Formula & Space group & Theory & Electronic density of states near the Fermi level (within about 0.2 eV) [states/eV per atom] \\
\hline
Ga$_{4}$SeTe$_{5}$ & R$\bar{3}$m, rhombohedral & r2SCAN+rVV10 & 0.332 \\